Computed values

Crystal & Case & Theory & Distance from the H atom to its nearest neighbour, Si (charge -2) [Å] & Displacement of the H atom from the lattice site (charge -2) [Å] \\
\hline
diamond cubic Si & substitutional H & HSE06 & 1.50 & 1.09 \\